Simulation summary

BaIr4Ge6 [I-42m] / DFT (r2SCAN) / states at the Fermi level per eV per atom of its element (Ba 5d): 0.14 / states at the Fermi level per eV per atom of its element (Ir 5d): 0.18 / states at the Fermi level per eV per atom of its element (Ge 4s): 0.016 / states at the Fermi level per eV per atom of its element (Ge 4p): 0.17
Pt2Ga [Pnma] / DFT (r2SCAN) / interband ε2 (0.5 eV): 50 / interband ε2 (0.75 eV): 43 / interband ε2 (1 eV): 39 / interband ε2 (1.25 eV): 33 / interband ε2 (1.5 eV): 37 / interband ε2 (2 eV): 23
PaHSeCl [R3m] / r2SCAN+rVV10 / states at the Fermi level per eV per atom of its element (Pa 6d): 0.082 / states at the Fermi level per eV per atom of its element (Pa 5f): 1.53 / states at the Fermi level per eV per atom of its element (H 1s): 0.00 / states at the Fermi level per eV per atom of its element (Se 4p): 0.047 / states at the Fermi level per eV per atom of its element (Cl 3p): 0.027
BeIn2S4 [I-42m] / DFT (r2SCAN) / mean Bader charge (Be): 1.68 e / mean Bader charge (In): 1.36 e / mean Bader charge (S): -1.10 e